1. SnSiP (P-3m1), wavelength: 633, thickness: 10: r2SCAN, for the best-conducting or the mean polarisation energy ħω_pl of the lowest plasma resonance (highest-conductivity or mean polarisation) 16.15 eV
2. KLi2YF6 (Fm-3m): HSE06 hybrid DFT (remark: without LO-TO splitting) highest Γ-point phonon frequency 547 cm-1
3. Pb3TeI3Cl (No. 164), carriers: electrons: full matrix elements in PBEsol, on HSE06's bands mobility of electrons from a full-matrix-element calculation 100 cm² V⁻¹ s⁻¹
4. BaPd2Al2 (No. 129), wavelength: 633, thickness: 10: PBEsol, from the optical spectrum plasma frequency of the conduction electrons 4.69 eV
5. CaTa2H6 (I4/mmm): r2SCAN meta-GGA ω_max(Γ) without LO-TO splitting 1454 cm-1, lowest optical phonon frequency 99 cm-1, in-phase vibration frequency of H and its periodic replicas 1190 cm-1
6. K16O7(O2) (No. 71): r2SCAN with independent particles and HSE06's gap, where absorption reaches 1 per μm (remark: 0.52 eV above the gap) photon energy at which the absorption coefficient reaches 1 μm⁻¹ 3.60 eV
7. RhSb (No. 194): r2SCAN+rVV10 enthalpy of formation -0.52 eV atom⁻¹
8. LiLu2Pd3 (P4/mmm): DFT (PBEsol) enthalpy of formation -0.78 eV atom⁻¹
9. PbLaAlS4 (No. 4): r2SCAN meta-GGA formation energy ΔEcp relative to the most competing phases 48 meV/atom
10. Ti3Sn4Ge2F24 (P21/c): rev-vdW-DF2 enthalpy of formation -2.86 eV atom⁻¹
11. LiGeCl3 (No. 173): r2SCAN meta-GGA computed band gap 4.08 eV
12. LiPdAgH3 (No. 156): r2SCAN meta-GGA magnetic moment 0.00 μ_B/atom
13. LiIrPtAl (No. 216): phonons alone in PBEsol, at 300 K electron λ_mfp(300 K) 42.6 nm
14. palmierite-type potassium strontium sulfate: r2SCAN meta-GGA mass density 3.32 g cm⁻³, formation energy ΔEcp relative to the most competing phases -10 meV/atom, cohesive energy (E_coh) 4.70 eV atom⁻¹; vs measured: density = 3.32 g/cm³ (kalistrontite, from X-ray cell)
15. Cr3GaN (No. 115): r2SCAN meta-GGA average volume per atom 12.5 Å3/atom
16. Rb2Sn2O3 (No. 221): r2SCAN+rVV10 computed smallest direct gap 1.98 eV